Q: What does r2SCAN meta-GGA give for an O atom (bonded to 1 In, 2 Ga and 1 Zn; 3.24 Å from the defect) at an O vacancy (charge 0; the missing O was bonded to 2 In and 1 Ga; nearest metals In at 1.6 Å, Ga at 1.9 Å, In at 2.0 Å, Ga at 3.2 Å and Ga at 3.2 Å) in a-InGaZnO (In:Ga:Zn = 1:3:2) (remark: not checked against measurements; a learned potential made the glass; with the core hole its sign may differ)?
A: The initial-state ΔBE(O 1s) vs. the O mean in the defect-free film is 1.06 eV and the O 1s binding energy shift in the initial-state approximation, relative to the same atom without the defect is 0.08 eV.